Simulation summary

compound & space group & case & method & remark & activation energy of diffusion with equilibrium vacancies (Ir-rich) [eV] & activation energy of diffusion with equilibrium vacancies (Si-rich) [eV] \\
\hline
IrSi & Pnma & Pt migration by the vacancy mechanism, on Ir's site, paired with a vacancy of Ir, axes b < a < c, rich limits set by the pure elements or spontaneous vacancies, ignoring other compounds & optB86b-vdW on r2SCAN geometries & the same calculation in r2SCAN missed its lab check; an upper bound; diffusion in real samples may be far faster & 4.42 & 3.12 \\